First-principles data

[HSE] theta-alumina, Al vacancy (VAl), charge 0, spin 3/2, on the Al site with 4 O at a mean 1.77 Å, about C2 symmetry, nucleus: Al with 4 O at 1.75 to 1.79 Å, 3.4 Å from the atom with the most spin, mean of 2 alike (remark: the ground state is unsure; the isotropic part lacks core polarization): principal ²⁷Al hyperfine value (smallest in size) = -4.79 MHz, principal ²⁷Al hyperfine value (middle in size) = -5.22 MHz, principal ²⁷Al hyperfine value (largest in size) = -5.71 MHz
[HSE] wurtzite AlN (space group P63mc), interstitial N, charge -2, spin 1/2, about Cs symmetry, nucleus: Al with 5 N at 1.92 to 2.06 Å, 1.97 Å from the atom with the most spin (remark: this charge is never the stable one; the isotropic part lacks core polarization): principal ²⁷Al hyperfine value (smallest in size) = 1.65 MHz, principal ²⁷Al hyperfine value (middle in size) = 2.06 MHz, principal ²⁷Al hyperfine value (largest in size) = 16.7 MHz
[HSE] 4H-silicon carbide, Al at the Si position (AlSi), 4H polytype, charge 0, spin 1/2, on the hexagonal site of Si, about C1 symmetry, nucleus: Al with 4 C at 1.97 to 2.01 Å, part of the defect, 2.01 Å from the atom with the most spin (remark: the cell is far too small for this state; sensitive to the k-mesh; rough, as it's sensitive to the k-mesh; the isotropic part lacks core polarization): principal ²⁷Al hyperfine value (smallest in size) = -11.2 MHz, principal ²⁷Al hyperfine value (middle in size) = -24.9 MHz, principal ²⁷Al hyperfine value (largest in size) = -25.2 MHz